Calculated properties

With r²SCAN+D3(BJ), we obtain for SnPt2S3Se3 in P3m1 a formation energy per atom of -0.5 eV atom⁻¹.